compound  space group  case  method  remark  result
tetragonal InPd2La2  P4/mbm, tetragonal  (1 0 0) surface plane, half a plane of In termination above Pd  r²SCAN  -  work function 3.57 eV
orthorhombic Ni2Sc2Si3  Cmcm, orthorhombic  Va_Si⁰ center, Wyckoff site 8f, x = 0, y = 0.43, z = 0.07, Si-rich chemical potential  r²SCAN  -  unrelaxed formation energy 2.45 eV; change of net moment 0.0 μB
triclinic AuSeO3Cl  P-1, triclinic  N_O center, 2i Wyckoff site with reduced coordinates (0.09, 0.0, 0.68)  r²SCAN+rVV10 with HSE06 band edges  -  transition level above valence band (+1/0) 0.09 eV; transition level below conduction band (+1/0) 2.67 eV; transition level above valence band (0/-1) 2.17 eV; transition level below conduction band (0/-1) 0.59 eV
chalcopyrite copper indium telluride  -  Te_In center  r²SCAN+rVV10 with HSE06 band edges  -  unpaired electrons (charge +1) 0.00; unpaired electrons (charge 0) 1; unpaired electrons (charge -1) 0.00
orthorhombic In4IrLa  Cmcm, orthorhombic  (0 1 0) surface plane, 2 In termination above In  r²SCAN  -  work function 3.93 eV
monoclinic ZnCdTe2  Cm, monoclinic  Va_Te center, crystallographic site 2a located at 0.44, 0, 0.79  DD-RSH-CAM  -  transition level above valence band (+2/0) 0.79 eV; transition level below conduction band (+2/0) 1.47 eV; transition level above valence band (0/-2) 1.87 eV; transition level below conduction band (0/-2) 0.39 eV
alpha-alumina  R-3c, rhombohedral  O_i-H_i complex  PBE0  the host may rearrange around H_i–O_i(-3)  transition level above valence band (-1/-3) 6.91 eV
zinc-blende GeSi  -  electron trapped by its own lattice distortion  r²SCAN  no self-trapped carrier was found  trapping energy 0.00 eV
triclinic Zr3HfO8  P1, triclinic  Nb_Zr center, crystallographic site 1a located at 0.53, 1.0, 0.5  DD-RSH-CAM  -  zero phonon line (hole capture at charge 0) 4.16 eV; relaxation energy (hole capture at charge 0) 1.09 eV; mean phonon energy (hole capture at charge 0) 77 meV; lower bound on the Huang Rhys factor (hole capture at charge 0) 14.2; classical barrier to nonradiative capture (hole capture at charge 0) 2.18 eV; emission peak if radiative (hole capture at charge 0) 3.07 eV
(AgxCu1−x)2ZnSiS4 (x = 0.75)  Pc, monoclinic  random substitutional alloy  r²SCAN  -  volume 20.1 Å³ per atom
Sr0.25Ca0.75WO4  I41/a  random alloy  HSE  -  computed band gap 5.79 eV
Ag2In2Se3S  C2  (110) surface, ending in S over In, from the bulk band edges  r²SCAN+rVV10  -  ionization potential 5.85 eV
BiSbTe3  P2/m  Pr on Bi's site, in the growth that favours it most  r²SCAN+rVV10 with HSE06 band edges  -  formation energy with Fermi level in mid gap 0.60 eV
In3SnO6  R-3  In and Sn on each other's sites, charge: 0  r²SCAN  -  energy to exchange two nearby atoms -0.59 eV
Ga2TeS2  I41md  Ga vacancy  r²SCAN+rVV10 with HSE06 band edges  -  emission width at 300 K (hole capture at charge -2) 0.54 eV
spinel ZnY2Se4  -  Se_Zn center  r²SCAN+rVV10 with HSE06 band edges  further charges may be stable  emission width at 300 K (electron capture at charge +1) 0.35 eV